First-principles data

## free-standing (110) slab of tetragonal (P42/nmc) Hf0.5Zr0.5O2 with 6 cation layers, indexing cell: 3.6 × 3.6 × 5.2 Å, cation order: alternating Hf/Zr planes, HCl coverage: 1 per 26 Å² cell on each face
r²SCAN on r²SCAN+rVV10 geometries results
remark: not checked against measurements; it may have no barrier to the lower form; sensitive to the arrangement of H; only metastable
absolute vacuum-level difference between the two surfaces: 0.01 eV

## a free-standing (001) film of 6 cation layers cut from non-polar orthorhombic (Pbcn) ZrO2, indexed on a 5.0 × 5.6 × 5.2 Å cell, with 2 H2O taken up on each face per 28 Å² cell
r²SCAN on r²SCAN+rVV10 geometries results
remark: not checked against measurements; the Pbcn crystal isn't quite a minimum; it may have no barrier to the lower form; sensitive to the arrangement of H; only metastable
absolute vacuum-level difference between the two surfaces: 0.00 eV

## free-standing (101) slab of tetragonal (P42/nmc) HfO2 with 5 cation layers, Miller indices referred to a 3.6 × 3.6 × 5.2 Å cell, 1 HCl adsorbed per 45 Å² surface cell on each side
LDA on r²SCAN+rVV10 geometries results
remark: not checked against measurements; sensitive to the arrangement of H
absolute vacuum-level difference between the two surfaces: 0.00 eV